Simulation summary

compound & space group & theory & result \\
\hline
lithium iodide (LiI) & Fm$\bar{3}$m, #225 & r2SCAN+rVV10 & density-of-states mass of the electrons 1.19 mₑ; density-of-states mass of the holes 6.97 mₑ; electrons' least distance to the next band, among the states near their edge 0.90 eV; electron mass in the lightest direction 0.57 mₑ; electron mass in the heaviest direction 0.57 mₑ; distance from the electrons' edge to the other spin's 0.00 eV \\
Sc2TeO6 & P321 & r2SCAN+rVV10 & density-of-states mass of the electrons 0.97 mₑ; density-of-states mass of the holes 12.03 mₑ; electrons' least distance to the next band, among the states near their edge 0.32 eV; electron mass in the lightest direction 0.82 mₑ; electron mass in the heaviest direction 1.49 mₑ; distance from the electrons' edge to the other spin's 0.00 eV \\
lithium aluminum telluride (Li$_{5}$AlTe$_{4}$) & Pmmn, #59 & DFT (r2SCAN) & density-of-states mass of the electrons 0.72 mₑ; density-of-states mass of the holes 1.19 mₑ; mean hole mass in r2SCAN 0.79 mₑ; electrons' least distance to the next band, among the states near their edge 0.19 eV; electron mass in the lightest direction 0.48 mₑ; electron mass in the heaviest direction 1.56 mₑ \\
LiZnSnSbO$_{6}$ & Pnn2, #34 & r2SCAN+rVV10 & density-of-states mass of the electrons 0.32 mₑ; density-of-states mass of the holes 12.71 mₑ; electrons' least distance to the next band, among the states near their edge 2.59 eV; electron mass in the lightest direction 0.29 mₑ; electron mass in the heaviest direction 0.39 mₑ; distance from the electrons' edge to the other spin's 0.00 eV \\
BeGeO3 & P63cm & DFT (r2SCAN) & density-of-states mass of the electrons 0.40 mₑ; density-of-states mass of the holes 9.39 mₑ; electrons' least distance to the next band, among the states near their edge 0.66 eV; electron mass in the lightest direction 0.40 mₑ; electron mass in the heaviest direction 0.44 mₑ; distance from the electrons' edge to the other spin's 0.00 eV \\
titanium oxide (TiO$_{2}$) & Pbcn, #60 & r2SCAN, at 300 K & density-of-states mass of the electrons 2.24 mₑ; density-of-states mass of the holes 3.88 mₑ \\
lithium gallium aluminum oxide (Li$_{2}$GaAlO$_{4}$) & R$\bar{3}$m, #166 & a calculation of effective masses (r2SCAN on HSE06's structure, without spin-orbit coupling) & density-of-states mass of the electrons 0.61 mₑ; density-of-states mass of the holes 14.35 mₑ; mean hole mass 2.37 mₑ; electrons' least distance to the next band, among the states near their edge 1.81 eV; electron mass in the lightest direction 0.43 mₑ; electron mass in the heaviest direction 1.43 mₑ \\
indium gallium aluminum oxide (InGa$_{2}$AlO$_{6}$) & Pna2$_{1}$, #33 & r2SCAN+rVV10 & density-of-states mass of the electrons 0.29 mₑ; density-of-states mass of the holes 20.57 mₑ; electrons' least distance to the next band, among the states near their edge 2.17 eV; electron mass in the lightest direction 0.29 mₑ; electrons' distance to the next band at their edge 2.43 eV; hole mass in the lightest direction 9.30 mₑ \\
pyrochlore Y$_{2}$Ge$_{2}$O$_{7}$ & Fd$\bar{3}$m, #227 & DFT (r2SCAN) & density-of-states mass of the electrons 0.34 mₑ; density-of-states mass of the holes 11.00 mₑ; electrons' least distance to the next band, among the states near their edge 1.41 eV; electron mass in the lightest direction 0.35 mₑ; electron mass in the heaviest direction 0.35 mₑ; distance from the electrons' edge to the other spin's 0.00 eV \\
wurtsalt ZnZrN2 & P3m1 & a calculation of effective masses (r2SCAN on HSE06's structure, without spin-orbit coupling) & density-of-states mass of the electrons 8.93 mₑ; density-of-states mass of the holes 1.23 mₑ; mean hole mass 0.61 mₑ; electrons' least distance to the next band, among the states near their edge 1.52 eV; electron mass in the lightest direction 0.99 mₑ; electron mass in the heaviest direction 7.43 mₑ \\
AlAsO$_{4}$ & P2$_{1}$/c, #14 & r2SCAN+rVV10 & density-of-states mass of the electrons 0.45 mₑ; density-of-states mass of the holes 1.42 mₑ; electrons' least distance to the next band, among the states near their edge 2.58 eV; electron mass in the lightest direction 0.37 mₑ; electron mass in the heaviest direction 0.59 mₑ; distance from the electrons' edge to the other spin's 0.00 eV \\
K2TeO3 & P-3 & r2SCAN+rVV10 & density-of-states mass of the electrons 1.91 mₑ; density-of-states mass of the holes 2.93 mₑ; electrons' least distance to the next band, among the states near their edge 0.76 eV; electron mass in the lightest direction 1.09 mₑ; electron mass in the heaviest direction 1.71 mₑ; distance from the electrons' edge to the other spin's 0.00 eV \\